Simulation summary

Ti₃CSb [No. 63] / r2SCAN / mean atomic volume: 15.3 Å³/atom
Ga4SnC4 [P63mc] / r2SCAN / mean atomic volume: 13.2 Å³/atom
CaHo2O4 [Fd-3m] / HSE06 (remark: 4f levels left out) / computed smallest direct gap: 5.75 eV
MnPt₆Sb [No. 225] / r2SCAN / shear elastic modulus: 59 GPa / Young's modulus: 163 GPa
CuPdS₂ [No. 53] / r2SCAN / formation energy: -0.34 eV atom⁻¹
Ba₅BiIr₄O₁₈ [No. 1] / PBEsol / calculated density: 7.39 g/cc / decomposition energy (negative if stable): 41 meV per atom
PbAl₂O₅ [No. 63] / r2SCAN / formation energy: -2.31 eV atom⁻¹
La₄SbTe₃ [No. 139] / r2SCAN+rVV10 / calculated density: 6.47 g/cc / decomposition energy (negative if stable): 2 meV per atom / cohesive energy Ec: 5.19 eV atom⁻¹ / electronic density of states at the Fermi level N(EF): 0.55 per eV per atom
FeGa₂F₉ [No. 165], (011̄2) surface plane / HSE06, as a correction to r2SCAN+rVV10 (remark: edges about 0.4 eV higher on a face of like energy) / HSE06 depth of the valence band maximum below the vacuum level: 12.28 eV / HSE06 electron affinity of the most stable surface: 6.85 eV
NiAs-type PtSn, neutral Sn vacancy, Sn-rich / r2SCAN / formation energy: 2.41 eV
A15 V₃Sn [No. 223], no spin / r2SCAN / formation energy: -0.10 eV atom⁻¹; vs experimental value: V3Sn (cubic, Pm-3n): formation enthalpy = -66.9 kJ/mol (298 K)
alpha′-gallium(III) sulfide [No. 9] / r2SCAN, without spin-orbit coupling, over all directions / me*: 0.30 m0
CdZn₂O₃ [No. 36], neutral O vacancy / r2SCAN / change in net spin moment caused by a single vacancy: 0.00 μ_B
Mg11Zn24BeO36 [Fmm2] / r2SCANh / computed energy band gap: 2.92 eV
Sc6Hf30N24H [P1], no spin / r2SCAN / mean atomic volume: 13.6 Å³/atom
Ni₂₀Sn₃B₆ [No. 225], (110) surface plane, no spin / RPBE / γ_surf: 1.64 J m-2
Bi₁₅SbO₂₄ [No. 1] / a learned potential, harmonic, on a structure that the potential relaxed and DFT didn't / MLIP-predicted lowest ω_opt(Γ) (< 0 if imaginary): 26 cm-1 / highest Γ-point phonon frequency without LO-TO splitting (machine-learning potential): 656 cm-1 / MLIP-predicted frequency of the softest cell-doubling mode (negative for an unstable mode): 23 cm-1 / MLIP minimum phonon frequency ω_min (negative if imaginary, otherwise 0): 0 cm-1 / phonon ω_max (MLIP): 662 cm-1 / ⟨ωph⟩ (ML potential): 281 cm-1
Ni₆CuAl [No. 225] / r2SCAN / largest atomic magnetic moment: 0.53 μ_B / magnetic polarization J: 0.39 T / magnitude of the spin polarisation of the Fermi-level density of states: 50 % / FM stabilisation energy against the most favourable competing order: 43 meV per magnetic atom
Ag2CdSiTeS3 [Cm] / G₀W₀@r2SCAN (with r2SCAN's spin-orbit coupling added) / computed minimum direct band gap (G0W0+SOC): 1.84 eV / computed offset of the smallest direct gap above the band gap in G0W0 with SOC: 0.18 eV
Y2CdGe2 [Cmmm] / r2SCAN / compression modulus: 70 GPa
RuTaO₄ [No. 109], element: Ru / PBEsol+U+V (U and V by linear response) / largest magnetic moment on any atom calculated with PBEsol+U+V: 0.61 μ_B
Y₄CoAl₁₂ [No. 229], no spin / r2SCAN / formation energy: -0.49 eV atom⁻¹
YNiGa [No. 62], (100) surface plane, no spin / r2SCAN / γ_surf: 1.52 J m-2
MgCoP₄O₁₂ [No. 15] / r2SCAN+U / mean atomic volume: 11.8 Å³/atom
CaSc2S4 [Pnma] / r2SCAN / formation energy: -2.28 eV atom⁻¹
Bi₂SeS₂ [No. 62], (100) surface plane / r2SCAN+rVV10 / γ_surf: 0.26 J m-2
zinc blende ZnS [No. 216] / RPA on RPBE's orbitals, for r2SCAN's lowest face / surface energy in the random phase approximation: 0.61 J m-2
Mn₂Co₂GaGe [No. 26] / r2SCAN / formation energy: -0.19 eV atom⁻¹
AgScSe₂ [No. 164], (101̄2) surface plane / r2SCAN+rVV10 / γ_surf: 0.54 J m-2
InGa₇Sb₈ [No. 216] / HSE06 with spin-orbit coupling where it matters, at 300 K / density of states effective mass of holes calculated with the HSE06 hybrid functional: 0.44 m0
La₁₂In₂₀O₄₇S [No. 1] / HSE06 / mean atomic volume: 15.0 Å³/atom
LuBi₂O₄Cl [No. 123] / r2SCAN / computed smallest direct gap: 2.09 eV